Pb2Nb2O7 (Cmc21) / HISS / volume 14.1 A^3/atom
Ru₂Ti₂C₃N (No. 65) / BEEF-vdW / volume 10.3 A^3/atom